Crystal, System, Method, Remark, Initial-state Ga 1s core-level binding energy shift relative to the Ga average in the defect-free film [eV], Change in the atom's initial-state Ga 1s binding energy on introducing the defect [eV]
a-InGaZnO4, "Ga atom (bonded to 4 O; 3.63 Å from the defect) at interstitial H (charge -1; as H on metal; nearest metals Zn at 1.7 Å, Ga at 1.7 Å, Ga at 3.1 Å, In at 3.4 Å and In at 3.4 Å)", DFT-r2SCAN, "not checked against measurements; a learned potential made the glass; usually not the lowest form at this charge; includes a lasting rearrangement of the glass; without the cell's charged background, about 0.2 eV higher per unit of positive charge; with the core hole its sign may differ", 0.22, 0.02